Simulation summary

Q: What does PBEsol ΔSCF on r2SCAN geometries give for a vacancy of O next to a vacancy of O in InGaZnO4 (space group P2/m) (Ga and Zn ordered in rows, charge +2, on the O site with 1 Zn at 1.98 Å and 3 In at 2.15 to 2.17 Å, atom: Zn with 4 O at 1.89 to 2.09 Å, 2.2 Å from the defect) (remark: such values missed their lab check, which had only other elements)?
A: The EB(Zn 2p) − EB(Zn 2p, perfect crystal) is 0.86 eV.